Calculated properties

[r²SCAN+rVV10] SnNiTe4 (P2/m, no. 10): Drude plasma frequency = 3.47 eV, rms electron group velocity at EF = 5.77 ×10⁵ m/s, electrical resistivity times electron MFP = 25.4 ×10⁻¹⁶ Ω m², minimum plasma frequency = 2.67 eV, ωp,max = 4.35 eV, product of bulk resistivity and mean free path (ρ0λ) along the optimal axis = 17.9 ×10⁻¹⁶ Ω m²
[r2SCAN] V4Al5 (I4/mmm): abs. cross section per particle volume (small sphere in water, 400–700 nm) = 9.7 μm²/μm³, abs. cross section per particle volume (small sphere in water, 700–1350 nm) = 3.6 μm²/μm³
[r²SCAN+U] AlNi3O6 (P-3m1, no. 164): Bader partial charge averaged over Ni sites = 1.46 e, Bader partial charge averaged over Al sites = 2.56 e, Bader partial charge averaged over O sites = -1.16 e
[r2SCAN] Pd3AuSb8 (R-3): worst-axis resistivity scaling figure of merit ρ0 × λ = 29.1 ×10⁻¹⁶ Ω m²
[r2SCAN] Ga2Zn7 (P-31m, no. 162): worst-axis resistivity scaling figure of merit ρ0 × λ = 9.32 ×10⁻¹⁶ Ω m²
[r2SCAN] CrBeLa3S7 (P63, no. 173): largest sphere-integrated spin magnetic moment = 2.66 μB, average spin splitting in the highest 1 eV of occupied states = 0.011 eV, mean spin splitting ⟨ΔEs⟩ of the empty bands (lowest 1 eV) = 0.009 eV, altermagnetic stabilisation energy, min E_other − min EAM = 0.1 meV per magnetic atom
[r2SCAN] MgCuAg2 (I-4m2): real part of the dielectric constant at a wavelength of 633 nm = -16, ε″(633 nm) = 2.3
[r2SCAN] Sc5Ga3Al (P63/mcm): Sc–Ga nearest-neighbor distance = 2.79 Å, Sc–Al nearest-neighbor distance = 2.83 Å, closest Sc–Sc contact distance = 2.99 Å